crystal  space group  system  theory  formation energy with Fermi level in mid gap [eV]
BaTaF7  Pa-3  O_F, site 24d at 0.1 0.13 0.77, in the growth that favours it most  r2SCAN with HSE06 band edges  1.60